Computed values

O_i near the SiO₂/Si₃N₄ interface, 2.9 Å into the amorphous Si3N4 from interface 1, bonded to 2 Si at charge +1, bonded to 2 Si at charge -2 by TASK (remark: one site in one model; includes a wider rearrangement of the stack; the same calculation in HSE06 missed its lab check) => ε(0/-2) − E_VBM, a-Si₃N₄ 2.27 eV